Simulation summary

We ran DFT (PBEsol) on Hg3Sb (Pmmm) and found that its crystallographic density D_x is 11.90 g cm⁻³, its average nearest-neighbor distance is 2.949 angstrom, its cell length a is 3.256 angstrom, its lattice constant b is 5.257 angstrom, its unit cell dimension c is 5.897 angstrom and its mean distance between the mercury site and the 12 closest atoms is 3.489 angstrom.

When rock-salt germanium monosulfide is calculated with DFT (PBEsol), the crystallographic density D_x is 4.591 g cm⁻³, the average nearest-neighbor distance is 2.665 angstrom, the cell length a is 5.330 angstrom and the mean distance between the sulfur site and the 6 closest atoms is 2.665 angstrom. In the lab, GeS (amorphous) shows a density of 3.31 g/cm³.

We ran DFT-LDA on the tin tungsten oxide SnWO5 (#107) and found that its crystallographic density D_x is 4.944 g cm⁻³ and its mean distance between the tin site and the 5 closest atoms is 1.973 angstrom.

When AsTaBr8 (#10) is calculated with PBE+D3(BJ), the crystallographic density D_x is 4.997 g cm⁻³, the average nearest-neighbor distance is 2.518 angstrom, the cell length a is 6.030 angstrom, the lattice constant b is 7.419 angstrom, the unit cell dimension c is 6.664 angstrom and the β (conventional cell) is 93.80 °.

When the rubidium niobium sulfide Rb3NbS4 (#121) is calculated with DFT (PBE), the crystallographic density D_x is 2.402 g cm⁻³, the average nearest-neighbor distance is 2.669 angstrom, the cell length a is 7.081 angstrom, the unit cell dimension c is 13.17 angstrom and the mean first-shell distance ⟨R⟩ for the S site is 2.291 angstrom.

We ran DFT (PBE) on the Pt-Au compound PtAu (#221) and found that its crystallographic density D_x is 19.41 g cm⁻³, its average nearest-neighbor distance is 2.793 angstrom, its cell length a is 3.225 angstrom and its min. NN distance for Au is 2.793 angstrom.

When the tungsten vanadium chromium nitride WV2CrN4 (#164) is calculated with DFT (PBE), the crystallographic density D_x is 9.151 g cm⁻³, the average nearest-neighbor distance is 2.074 angstrom, the cell length a is 2.767 angstrom, the unit cell dimension c is 10.77 angstrom and the mean distance between the vanadium site and the 6 closest atoms is 2.063 angstrom.

We ran DFT (PBEsol) on BaPdCdCu (F-43m) and found that its crystallographic density D_x is 7.829 g cm⁻³, its average nearest-neighbor distance is 3.069 angstrom, its cell length a is 7.088 angstrom and its mean distance between the barium site and the 8 closest atoms is 3.069 angstrom.

When the Mn-Fe-Pt-Ni compound MnFe2Pt2Ni7 (#47) is calculated with DFT (PBE), the crystallographic density D_x is 11.04 g cm⁻³, the average nearest-neighbor distance is 2.541 angstrom, the cell length a is 3.647 angstrom, the lattice constant b is 3.663 angstrom, the unit cell dimension c is 10.89 angstrom and the mean distance between the platinum site and the 12 closest atoms is 2.604 angstrom.

We ran DFT (PBEsol) on TiV4Mo (F-43m) (+0.8% uniaxial strain along [001]) and found that its crystallographic density D_x is 6.839 g cm⁻³, its average nearest-neighbor distance is 2.595 angstrom, its minimum first-shell coordination distance d_min of V is 2.452 angstrom, its longest V bond length in the first coordination shell is 2.471 angstrom and its mean lateral strain ε_lat is -0.322 %.

We ran DFT (PBEsol) on the Pt-Cu-Al compound PtCuAl (#156) and found that its crystallographic density D_x is 11.43 g cm⁻³, its average nearest-neighbor distance is 2.546 angstrom, its cell length a is 2.804 angstrom, its unit cell dimension c is 6.095 angstrom and its mean distance between the platinum site and the 12 closest atoms is 2.718 angstrom.

When magnesium silicon nitride (MgSiN2) (#156) is calculated with DFT (PBEsol), the crystallographic density D_x is 3.071 g cm⁻³, the average nearest-neighbor distance is 1.785 angstrom, the cell length a is 3.086 angstrom, the unit cell dimension c is 5.272 angstrom and the mean distance between the magnesium site and the 4 closest atoms is 2.004 angstrom. In experiments on MgSiN2 (Pna21), the density is 3.12 g/cm³ (X-ray density, X-ray powder diffraction).